Computed values

Compound; Case; Functional; Remark; E(pre-reaction complex) − E(empty glass) − E(free molecule) [eV]
Si₂₇C₁₈O₄₅H₅₄ supercell representing low-k OSG (SiCOH) with 2 terminal methyls per 3 Si; reaction Si-CH3 + H2 → Si-H + CH4 of one molecule with one Si-CH3 bond, attack at the Si of one SiO3C1 unit, 1.83 Å bond taken as typical, leaving C attached to 3 H and 1 Si at 109°, 110° and 113° to this bond; r2SCAN on r2SCAN+rVV10 geometries; "not checked against measurements; the glass is a bond-switching model"; -0.03